{"compound": "4H-silicon carbide", "system": "Os_Si, 4H polytype, charge +1, spin 1/2, on the quasi-cubic site of Si, about Cs symmetry, nucleus: C with 4 Si at 1.87 to 1.89 Å, 4.38 Å from the atom with the most spin, mean of 2 alike", "method": "DD-PBE0 on HSE06 geometries", "carbon-13 contact hyperfine coupling [MHz]": 2.08, "dipolar ¹³C hyperfine coupling constant T (A∥ = a_iso + 2T) [MHz]": 0.93, "atomic spin population (Voronoi partitioning) [electrons]": 0.008}